| crystal | system | functional | remark | ⁷¹Ga quadrupole coupling C_Q (eQV_zz/h) [MHz] |
|---|---|---|---|---|
| amorphous InGaZnO4 of low density (5.53 g/cm³) | Ga atom (bonded to 4 O and 1 H; to 4 O without the defect; 1.97 Å from the defect) at interstitial H (charge -1; as H on metal; nearest metals Ga at 1.7 Å, Ga at 2.0 Å, Zn at 2.9 Å, Ga at 2.9 Å and Ga at 3.4 Å) | HSE06 on r2SCAN geometries | such values missed their lab check; a learned potential made the glass; usually not the lowest form at this charge; includes a lasting rearrangement of the glass; the sign means little, as η is near 1 | -17.9 |